Computed values

We ran SevenNet-l3i5 (machine-learned potential) on ZnFe<sub>2</sub>Ti<sub>3</sub> [P4/mmm, tetragonal] (at 5 GPa) and found that its minimum optical phonon frequency ω<sub>min</sub> at the Γ point (imaginary modes negative) is 100.3 cm-1.

When Hf<sub>2</sub>ZrCaO<sub>7</sub> [C2, monoclinic] is calculated with r²SCAN, the minimum optical phonon frequency ω<sub>min</sub> at the Γ point (imaginary modes negative) is 47.74 cm-1.

When RbSiH3 [P21/m] is calculated with WC, the V/N is 17.0 A^3/atom.

When MoNbCSn [P-3m1, trigonal] is calculated with r²SCAN, the V/N is 15.3 A^3/atom.